Simulation summary

When epsilon-In2S3 (+0.5% uniaxial strain along [11-20]) is calculated with PET-OMAD-S (machine-learned potential), the E_strain is 0.131 meV per atom and the stress along the uniaxial loading direction (positive for tension) is 0.383 GPa.
We ran r2SCAN meta-GGA on stannite Cu2ZnSiTe4 (+3% biaxial strain in the (110) plane) and found that its E_strain is 15.67 meV per atom and its half-trace of the in-plane stress tensor (compression negative) is 3.075 GPa.